| compound | system | theory | remark | result |
|---|---|---|---|---|
| wurtzite ZnO with Cd on 25% of the cation sites | stress-free, one quasi-random Zn36Cd12O48 cell | DFT-r2SCAN | not checked against measurements | cell length a 3.330 Å; c-axis lattice constant 5.321 Å |
| bare C54-TiSi2(001) | reaction Mo(NMe2)4 → Mo(NMe2)3* + NMe2* (Mo(NMe2)4 = tetrakis(dimethylamido)molybdenum), 1.57 nm² cell | r²SCAN+rVV10 | this method missed its lab check on barriers; other bonds change too; the slab has a lower form | activation energy Ea referenced to the adsorbed state 0.95 eV; transition-state energy referenced to the reactants at infinite separation -3.59 eV |